We ran transition-state theory on r2SCAN+rVV10 on the reaction O-H* + Ru(tmm)(CO)3 → O-Ru(CO)3(tmm·H)* (Ru(tmm)(CO)3 = tricarbonyl(trimethylenemethane)ruthenium) at a full inhibitor layer of 2,2,6,6-tetramethyl-3,5-heptanedione (enol) (bound by Hthd + OH* → C11H19O2* + H2O; 1.4 per nm²) on amorphous SiO₂ with 4.1 OH/nm² (1.45 nm² surface unit cell, gas-phase pressure of 10 Pa) (remark: not checked against measurements; an unconfirmed saddle; one patch of a glass that a learned potential made; the product can fall back, so it assumes a further step that takes 1 s; the reference layer relaxed to a lower form; the slab has a lower form; with estimated vibrations) and found that its log10 of the net rate per site in s⁻¹, ignoring competing reactions (150 °C) is -22.1, its log10 of the net rate per site in s⁻¹, ignoring competing reactions (250 °C) is -20.6 and its log10 of the net rate per site in s⁻¹, ignoring competing reactions (350 °C) is -19.6.